{"formula": "Mg on Ga's site near the interface of amorphous Al2O3 on β-Ga2O3(-201)", "case": "2.2 Å into the β-Ga2O3 from interface 1", "xc": "HISS", "remark": "one site in one model; shallow levels aren't counted", "stable charge with the Fermi level at the VBM of β-Ga2O3 [e]": 0.00, "stable charge with the Fermi level at the CBM of β-Ga2O3 [e]": -1}